Simulation summary

NpWO6 (P4/nmm, tetragonal)
functional: derived from Berry phases for the Born charges (r²SCAN+U)
largest principal Born effective charge of W: 5.29 e